Cu2Cr3TiSe8 (space group R-3m) was studied in DFT (r2SCAN), where its bulk modulus B equals 80 GPa.